With ωB97X-D3(BJ), we obtain for the reactant complex of the gas-phase protolysis InCl2I + HI → InClI2 + HCl (singlet) an In–Cl distance (bond broken in the reaction) of 2.32 Å, a Mayer bond order of the reaction's scissile In–Cl bond of 0.97, a H–I distance (bond broken in the reaction) of 1.61 Å, a Mayer bond order of the reaction's scissile H–I bond of 0.96, an In-I internuclear distance for the bond formed in going from reactants to products of 2.96 Å and an In-I MBO (bond formed on reaction) of 0.37.

With ωB97X-D3(BJ), we obtain for the activated complex in the gas-phase protolytic reaction between InHCl₂ and H₂ that yields InH₂Cl and HCl (via the spin-singlet route) an In···Cl separation in the bond undergoing cleavage of 2.64 Å, a bond order (Mayer) of the In–Cl bond undergoing cleavage of 0.47, a r_H–H (bond being broken) of 1.13 Å, a Mayer bond order of the breaking H-H bond of 0.32, a d(In–H) of the forming bond of 1.87 Å and a MBO of the forming In–H bond of 0.56.